Computed values

Within r2SCAN+SOC, HfLi2Br6 (space group P-31m, #162) is found to have a valence spin splitting of 0.00 meV, a valence spin splitting coefficient α of 0.00 eV Å, a conduction spin splitting of 0.00 meV and a conduction spin splitting coefficient α of 0.00 eV Å.

BiTlBa (space group P3m1, #156) was studied in r2SCAN+SOC, where its valence spin splitting equals 380 meV and its conduction spin splitting equals 470 meV.

ZrHf3O8 (space group P1, #1) was studied in r2SCAN+SOC, where its valence spin splitting equals 0.00 meV, its valence spin splitting coefficient α equals 0.05 eV Å and its conduction spin splitting equals 54 meV.

Within r2SCAN+SOC, Nb2LaFrO7 (space group P4/mmm, #123) is found to have a valence spin splitting of 0.00 meV, a valence spin splitting coefficient α of 0.00 eV Å, a conduction spin splitting of 0.00 meV and a conduction spin splitting coefficient α of 0.00 eV Å.

Within r2SCAN+SOC, TiAc2N3H (space group Immm, #71) is found to have a valence spin splitting of 0.00 meV, a valence spin splitting coefficient α of 0.00 eV Å, a conduction spin splitting of 0.00 meV and a conduction spin splitting coefficient α of 0.00 eV Å.

Within r2SCAN+SOC, Ag2RbSbSe4 (space group I-42m, #121) is found to have a valence spin splitting of 0.00 meV, a valence spin splitting coefficient α of 0.10 eV Å and a conduction spin splitting of 0.00 meV.

Within r2SCAN+SOC, ZrInRbF6 (space group P-31c, #163) is found to have a valence spin splitting of 0.00 meV, a valence spin splitting coefficient α of 0.00 eV Å, a conduction spin splitting of 0.00 meV and a conduction spin splitting coefficient α of 0.00 eV Å.

Within r2SCAN+SOC, Mo2TeS3 (space group P3m1, #156) is found to have a valence spin splitting of 0.00 meV, a valence spin splitting coefficient α of 0.06 eV Å and a conduction spin splitting of 3 meV.

Within r2SCAN+SOC, AgCuZnSnSe4 (space group I-4) is found to have a valence spin splitting of 1 meV, a valence spin splitting coefficient α of 0.15 eV Å, a conduction spin splitting of 2 meV and a conduction spin splitting coefficient α of 0.46 eV Å.

Within r2SCAN+SOC, La3Mg2Sb3O14 (space group R-3m) is found to have a valence spin splitting of 0.00 meV, a valence spin splitting coefficient α of 0.00 eV Å, a conduction spin splitting of 0.00 meV and a conduction spin splitting coefficient α of 0.00 eV Å.

Within r2SCAN+SOC, layered RhLiO2 is found to have a valence spin splitting of 0.00 meV, a valence spin splitting coefficient α of 0.00 eV Å, a conduction spin splitting of 0.00 meV and a conduction spin splitting coefficient α of 0.00 eV Å.

CsH (space group Pm-3m, #221) was studied in r2SCAN+SOC, where its valence spin splitting equals 0.00 meV, its valence spin splitting coefficient α equals 0.00 eV Å, its conduction split off energy equals 0.041 eV, its conduction spin splitting equals 0.00 meV and its conduction spin splitting coefficient α equals 0.00 eV Å.

RbSeO2F (space group P2_1/m, #11) was studied in r2SCAN+SOC, where its valence spin splitting equals 0.00 meV, its valence spin splitting coefficient α equals 0.00 eV Å, its conduction spin splitting equals 0.00 meV and its conduction spin splitting coefficient α equals 0.00 eV Å.

C13H19N3O2 (space group P2_1, #4) was studied in r2SCAN+SOC, where its valence spin splitting equals 0.00 meV and its conduction spin splitting equals 0.00 meV.

Within r2SCAN+SOC, RbK2PaF8 (space group I-4m2) is found to have a valence spin splitting of 0.00 meV and a conduction spin splitting of 0.00 meV.

Sn2UK2S6 (space group C2/m, #12) was studied in r2SCAN+SOC, where its valence spin splitting equals 0.00 meV, its valence spin splitting coefficient α equals 0.00 eV Å, its conduction spin splitting equals 0.00 meV and its conduction spin splitting coefficient α equals 0.00 eV Å.

spinel MgIn2O4 (space group Fd-3m) was studied in r2SCAN+SOC, where its valence spin splitting equals 0.00 meV, its valence spin splitting coefficient α equals 0.00 eV Å, its conduction spin splitting equals 0.00 meV and its conduction spin splitting coefficient α equals 0.00 eV Å.

SnLiCsCl6 (space group P312, #149) was studied in r2SCAN+SOC, where its valence spin splitting equals 5 meV and its conduction spin splitting equals 0.00 meV.

Al9Si2O19B (space group Cm, #8) was studied in r2SCAN+SOC, where its valence spin splitting equals 0.00 meV and its conduction spin splitting equals 0.00 meV.

Within r2SCAN+SOC, AuLiF2 (space group R-3m, #166) is found to have a valence spin splitting of 0.00 meV, a valence spin splitting coefficient α of 0.00 eV Å, a conduction spin splitting of 0.00 meV and a conduction spin splitting coefficient α of 0.00 eV Å.

SrK2I2Br2 (space group C2/m, #12) was studied in r2SCAN+SOC, where its valence spin splitting equals 0.00 meV, its valence spin splitting coefficient α equals 0.00 eV Å, its conduction spin splitting equals 0.00 meV and its conduction spin splitting coefficient α equals 0.00 eV Å.

C2H2AgN3 (space group P-1, #2) was studied in r2SCAN+SOC, where its valence spin splitting equals 0.00 meV, its valence spin splitting coefficient α equals 0.00 eV Å, its conduction spin splitting equals 0.00 meV and its conduction spin splitting coefficient α equals 0.00 eV Å.

Within r2SCAN+SOC, ZrCuAgS3 (space group Cmcm, #63) is found to have a valence spin splitting of 0.00 meV, a valence spin splitting coefficient α of 0.00 eV Å, a conduction spin splitting of 0.00 meV and a conduction spin splitting coefficient α of 0.00 eV Å.

NbTeSeI2 (space group C2/m, #12) was studied in r2SCAN+SOC, where its valence spin splitting equals 0.00 meV, its valence spin splitting coefficient α equals 0.00 eV Å, its conduction spin splitting equals 0.00 meV and its conduction spin splitting coefficient α equals 0.00 eV Å.

Within r2SCAN+SOC, TiAl2Sr3O8 (space group P-3m1, #164) is found to have a valence spin splitting of 0.00 meV, a valence spin splitting coefficient α of 0.00 eV Å, a conduction spin splitting of 0.00 meV and a conduction spin splitting coefficient α of 0.00 eV Å.

Within r2SCAN+SOC, C4H7CdN3O6S (space group P-1, #2) is found to have a valence spin splitting of 0.00 meV, a valence spin splitting coefficient α of 0.00 eV Å, a conduction spin splitting of 0.00 meV and a conduction spin splitting coefficient α of 0.00 eV Å.

GaInTe3 (space group P2_1/c, #14) was studied in r2SCAN+SOC, where its valence spin splitting equals 0.00 meV, its valence spin splitting coefficient α equals 0.00 eV Å, its conduction spin splitting equals 0.00 meV and its conduction spin splitting coefficient α equals 0.00 eV Å.

Within r2SCAN+SOC, C8H11N7O5 (space group P-1, #2) is found to have a valence spin splitting of 0.00 meV, a valence spin splitting coefficient α of 0.00 eV Å, a conduction spin splitting of 0.00 meV and a conduction spin splitting coefficient α of 0.00 eV Å.

Within r2SCAN+SOC, AgAcO2 (space group P6_3/mmc, #194) is found to have a valence spin splitting of 0.00 meV, a valence spin splitting coefficient α of 0.00 eV Å, a conduction spin splitting of 0.00 meV and a conduction spin splitting coefficient α of 0.00 eV Å.

Ta2SnBa3O9 (space group P-3m1, #164) was studied in r2SCAN+SOC, where its valence spin splitting equals 0.00 meV, its valence spin splitting coefficient α equals 0.00 eV Å, its conduction spin splitting equals 0.00 meV and its conduction spin splitting coefficient α equals 0.00 eV Å.

Within r2SCAN+SOC, Tc3GaO12 (space group R3c, #161) is found to have a valence spin splitting of 1 meV and a conduction spin splitting of 2 meV.

N2S4O2 (space group P-1, #2) was studied in r2SCAN+SOC, where its valence spin splitting equals 0.00 meV, its valence spin splitting coefficient α equals 0.00 eV Å, its conduction spin splitting equals 0.00 meV and its conduction spin splitting coefficient α equals 0.00 eV Å.